Compound & Symmetry & Case & Functional & Result \\
\hline
Sn3MgBa3 & Pmmn, #59 & - & r²SCAN & net magnetization 0.00 μB per atom \\
Ga2Ag2SeS3 & C2, #5 & - & G0W0@r2SCAN & bandgap calculated with G0W0 2.14 eV \\
Ni23Ge6Te4 & Amm2, #38 & - & r2SCAN+rVV10 & volume per atom 12.9 A^3/atom \\
Li6Pt2Cu & R-3m & (11-20) surface & r²SCAN & E_ads(H) from r2SCAN -0.57 eV; CO adsorption energy using the regularized-restored SCAN (r²SCAN) functional -1.82 eV; E_ads(H) − E_ads(CO) (r²SCAN) 1.26 eV \\
Pt8AlSnGe6 & Pm & - & r²SCAN & volumetric mass density 13.32 g cm⁻³; electronic DOS g(E_F) 0.24 per eV per atom \\
Co4Mn2TaHfSb4 & I-4, #82 & - & r²SCAN & modulus of rigidity 75 GPa; elastic modulus 190 GPa \\
Sc2O & P-3m1 & (01-12) surface & r2SCAN+rVV10 & E_vac − E_F 3.30 eV \\
ReB4 & P63/mmc & - & r²SCAN & formation energy from the elements -0.20 eV/atom \\